First-principles data

* MgTiGe3O9 (space group R-3): r2SCAN ρ 5.35 g/cm3, E_hull (compound itself excluded from the hull) 50 meV atom⁻¹, cohesive energy Ec 5.40 eV atom⁻¹
* Cs2KB6O10Br(010) slab (space group Cm): r2SCAN surface energy σ 0.9 J/m2
* Na2La14Ge7Te8 (space group C2/m): r2SCAN shear modulus μ 26 GPa, Young's modulus of elasticity 65 GPa
* Tb6ThSe8 (space group Cmmm): r2SCAN formation enthalpy -2.1 eV atom⁻¹
* chalcopyrite GaAlAs2: r2SCAN+rVV10 ρ 4.52 g/cm3, E_hull (compound itself excluded from the hull) 4 meV atom⁻¹, cohesive energy Ec 3.74 eV atom⁻¹
* WAs2O7 (space group C2): r2SCAN+U shear modulus μ 22 GPa, Young's modulus of elasticity 50 GPa
* BaOs2Si2 (space group I4/mmm): r2SCAN magnetization M 0.0 μ_B/atom
* HgSiTe2 (space group I4/mcm): r2SCAN+rVV10 shear modulus μ 9 GPa, Young's modulus of elasticity 21 GPa
* Hf(CN2)2 (hafnium carbodiimide) (space group R-3): r2SCAN ρ 4.15 g/cm3, E_hull (compound itself excluded from the hull) 97 meV atom⁻¹, cohesive energy Ec 6.37 eV atom⁻¹
* PbAs2O6 (space group P21/m): r2SCAN volume 13 Å³/atom
* V8MnAl (space group P4/m): r2SCAN magnetization M 0.0 μ_B/atom
* InGa2AlAs4 (space group Pmn21): r2SCAN+rVV10 shear modulus μ 40 GPa, Young's modulus of elasticity 102 GPa
* Lu14Si14O47 (space group P1): G0W0 with spin-orbit coupling calculated bandgap 4.2 eV
* Ca7CuMg16F48 (space group C2/m): r2SCAN0 calculated bandgap 6.3 eV
* NbRuSi2 (space group Pnnm): r2SCAN shear modulus μ 113 GPa, Young's modulus of elasticity 288 GPa
* TiWMnCo3Ge3 (space group Pmn21): r2SCAN shear modulus μ 93 GPa, Young's modulus of elasticity 235 GPa